Within GFN1-xTB (tight binding), ZrWSe<sub>5</sub> (#107) (at 3 GPa) is found to have a volume per atom of 35.9 Å³/atom.

NbMoRh<sub>6</sub> (#187) was studied in r²SCAN, where its D(E) averaged from about 0.2 eV below to about 0.2 eV above E<sub>F</sub> equals 0.690 states/eV per atom.

Within GGA-PBEsol, Mg2LaTaO6 (R-3) (-2% biaxial strain in the (0001) plane) is found to have an effective mass of electrons of 1.37 m0.

Bi<sub>4</sub>Sn (#139) was studied in GGA-PBE, where its D(E) averaged from about 0.2 eV below to about 0.2 eV above E<sub>F</sub> equals 0.616 states/eV per atom.

RbBi (P4/mmm) was studied in PBE+D3, where its volume per atom equals 36.5 Å³/atom.

Within GGA-PBE, InGaO<sub>3</sub> (#148) (+1.2% biaxial strain in the (0001) plane) is found to have a ΔE vs. the undeformed cell of 3.393 meV/atom and a ⟨σ<sub>∥</sub>⟩ (tension positive) of 4.091 GPa.

Within PBE0@PBE, Ge<sub>2</sub>SiN<sub>4</sub> (#11) (+1.5% biaxial strain in the (001) plane, other dimensions held) is found to have a calculated smallest direct gap of 4.933 eV.

FeCo<sub>2</sub>Ni (#65) was studied in GGA-PBEsol (remark: doubtful: it includes the strain energy of another functional's geometry), where its formation energy equals 0.03 eV/atom.

La2Si2O7 (P21/m) (+1.5% biaxial strain in the (001) plane, other dimensions held) was studied in r²SCAN, where its avg. NN distance r<sub>NN</sub> equals 1.764 angstrom, its shortest Si–X distance (X in the first shell) equals 1.611 angstrom and its maximum distance from Si to its first-shell neighbors equals 1.683 angstrom.

Within SevenNet-l3i5 (machine-learned potential), LaAgO<sub>3</sub> (#221) (at 5 GPa) is found to have a volume per atom of 13.5 Å³/atom.

Within rVV10, MoReTe4 (P-6m2) (at 1 GPa) is found to have a volume per atom of 26.1 Å³/atom.

Within r²SCAN, cubic perovskite KMgF<sub>3</sub> is found to have an a of 3.981 angstrom, a ρ<sub>calc</sub> of 3.169 g cm⁻³ and an avg. NN distance r<sub>NN</sub> of 2.155 angstrom. Experiment gives it a = 4 Å (perovskite) and a density of 3.15 g/cm³ (perovskite).

Within GGA-PBE, LaPb3 (Pm-3m) (on the lattice of LaSn3) is found to have a polycrystalline shear modulus in the Voigt-Reuss-Hill approximation of 30.39 GPa, an isotropic Young's modulus in the Voigt–Reuss–Hill (VRH) scheme of 79.98 GPa, a C<sub>11</sub> of 98.53 GPa, a C<sub>12</sub> of 59.22 GPa, a C<sub>44</sub> of 40.71 GPa and a ν<sub>H</sub> of 0.316.

Within AM05, NbP (#109) is found to have a formation energy of -1.11 eV/atom.

Within LDA, rock-salt HfN (Fm-3m) is found to have a C<sub>44</sub> of 127.8 GPa, a ν<sub>H</sub> of 0.259, a longitudinal acoustic velocity (polycrystalline average) of 6.169 km s⁻¹, a v<sub>t</sub> (polycrystal) of 3.518 km s⁻¹ and a θ<sub>D</sub> from elastic constants of 521.4 K. Experiment gives it a C44 of 150 GPa (rock salt), a Poisson's ratio of 0.25 (cubic) and a Debye temperature of 421 K (calorimetric).

Cr<sub>4</sub>GeS<sub>8</sub> (#216) (on the lattice of V4GeS8) was studied in RPBE (remark: doubtful), where its D(E) averaged from about 0.4 eV below to about 0.4 eV above E<sub>F</sub> equals 0.277 states/eV per atom and its spin polarisation near the Fermi level equals 43.73 %.